First-principles data

a shorted capacitor of monoclinic (P21/c) Hf0.5Zr0.5O2 (001) between Ta-ended TaN(111) electrodes (8 cation planes thick, ordered alloy, clamped to the polar phase's lattice, twofold axis a along the polar phase's long axis, rock-salt TaN strained to fit the film, abrupt single-domain model, at the narrower of its two interfaces) was studied in r²SCAN+rVV10 (remark: not checked against measurements; the film reconstructed here), where its areal number density of film O to electrode Ta contacts equals 18.9 per nm², its shortest O(film)–Ta(electrode) distance equals 2.06 Å, its mean interfacial bond length between film O and electrode Ta equals 2.21 Å, its areal number density of film Hf to electrode Ta contacts equals 15.1 per nm², its shortest Hf(film)–Ta(electrode) distance equals 2.80 Å and its mean interfacial bond length between film Hf and electrode Ta equals 3.28 Å.
An O atom (neighbours Ga at 1.85 Å (which has 4 O), Ga at 1.87 Å (4 O), Ga at 1.92 Å (4 O); 3.99 Å from the defect) at an O vacancy (charge +2; the missing O was bonded to 2 Ga and 1 Zn; nearest metals Ga at 2.1 Å, Zn at 2.1 Å, Ga at 2.5 Å, Zn at 2.8 Å and Ga at 3.1 Å) in amorphous Ga-Zn-O with Ga:Zn = 2:1 was studied in r²SCAN with a full core hole (remark: such values missed their lab check; a learned potential made the glass; includes a lasting rearrangement of the glass), where its defect-induced shift of the same atom's O K-edge onset equals 0.51 eV and its ΔE_centroid (O K-edge XAS, relative to the same atom without the defect) equals 0.08 eV.